Computed values

When an As substitutional on Si (AsSi) (site 4 of 4) in Co₅Ni₃Si₄ [Pm] (1 of 8 replaced) is calculated with r²SCAN, the lattice constant a is 4.917 Å, the lattice constant b is 3.671 Å, the lattice constant c is 7.014 Å, the mean distance from the doped site to its 10 nearest neighbours is 2.420 Å and the change in volume per atom is 1.417 %.
We ran HSE on the (001) surface of NbGa [I4₁/amd] (19.7 Å thick film) (remark: doubtful: it includes the strain energy of another functional's geometry) and found that its surface energy is 2.39 J/m2.
We ran r2SCAN+rVV10 on a Pd substitutional on Ni (PdNi) (11-fold site) in Ni₂Sn [P6₃/mmc] (1 of 24 replaced) and found that its density of states within about 0.4 eV of the Fermi level is 0.578 states/eV per atom.
When NaSrRu₂O₆ [Pmc2₁] is calculated with r²SCAN (remark: doubtful), the spin polarisation near the Fermi level is -37.59 %.